First-principles data

pristine TiN(100), reaction TiI4 → TiI3* + I* at a full inhibitor layer of aniline (bound by aniline → C6H6N* + ½ H2; 4.5 per nm²), 1.78 nm² supercell, gas pressure 10 Pa by transition-state theory on rev-vdW-DF2//r2SCAN+rVV10 (remark: not checked against measurements; an unconfirmed saddle; with estimated vibrations) -> log10 of the rate constant from the adsorbed state in s⁻¹ at 400 °C -4.6